{"formula": "crystalline silicon (Fd-3m) with 7.7×10²⁰ cm⁻³ of boron impurities occupying 1.56% of the lattice sites", "case": "neutral dopants in a periodic supercell, undoped r2SCAN lattice parameters, without SOC", "xc": "LAK on r2SCAN geometries", "remark": "not checked against measurements", "band velocity at the Fermi surface normalized to the undoped band's (corrected for the dopant array's band folding)": 0.99, "Fermi-surface spectral weight of the unfolded band [%]": 99, "relative B weight in the band's Fermi-surface states [%]": 2.2, "host band weight on the substitution site before doping (at the Fermi surface) [%]": 1.6}
{"formula": "In-doped Si₃Ge (P-4m2, 2.08% of Si sites substituted, 7.5×10²⁰ cm⁻³)", "case": "ordered alloy, periodic array of neutral dopants, site beside 2 Si and 2 Ge, at the undoped r2SCAN lattice, site symmetry mm2, no spin-orbit coupling", "xc": "HSE06 on r2SCAN geometries", "remark": "not checked against measurements; another form is close in energy, and other methods may prefer it", "band velocity at the Fermi surface normalized to the undoped band's (corrected for the dopant array's band folding)": 0.97, "Fermi-surface spectral weight of the unfolded band [%]": 72, "relative In weight in the band's Fermi-surface states [%]": 8.3, "host band weight on the substitution site before doping (at the Fermi surface) [%]": 1.4}
{"formula": "SnO₂ (P42/mnm) doped on the Sn site at an atomic ratio Si/(Si+Sn) of 4.17% (1.1×10²¹ cm⁻³)", "case": "neutral dopants in a periodic supercell, undoped r2SCAN lattice parameters, without SOC", "xc": "LAK on r2SCAN geometries", "remark": "not checked against measurements", "conduction band velocity renormalization v/v_undoped at the nominal Fermi level for one electron per dopant (corrected for Brillouin-zone folding)": 0.99, "unfolded CB spectral weight at E_F assuming 1 e⁻ per dopant [%]": 99, "silicon admixture in the conduction band at the level reached if each dopant gave one electron [%]": 0.9, "wavefunction weight of the undoped conduction band on the replaced atom, at the nominal Fermi level for one electron per impurity atom [%]": 2.3}
{"formula": "heavily scandium-doped β-Ga₂O₃ (C2/m) with dopants occupying 8.33% of the gallium sites (3.2×10²¹ atoms/cm³)", "case": "ordered neutral dopants, site CN = 6 (O neighbors), undoped-host lattice (r2SCAN), w/o SOC", "xc": "TASK on r2SCAN geometries", "remark": "not checked against measurements", "conduction band velocity renormalization v/v_undoped at the nominal Fermi level for one electron per dopant (corrected for Brillouin-zone folding)": 0.93, "unfolded CB spectral weight at E_F assuming 1 e⁻ per dopant [%]": 88, "scandium admixture in the conduction band at the level reached if each dopant gave one electron [%]": 5.9, "wavefunction weight of the undoped conduction band on the replaced atom, at the nominal Fermi level for one electron per impurity atom [%]": 4.1}